When a free-standing (011) film of 8 cation layers cut from polar orthorhombic (Pca21) ZrO2 (polar axis c, with 1 × (F⁻ added on the positive face and H⁺ added on the negative face) per 38 Å² cell) is calculated with r2SCAN+rVV10 (remark: not checked against measurements), the spacing between cation layers 7 and 8 (counted from the polarization's positive face) is 1.619 Å.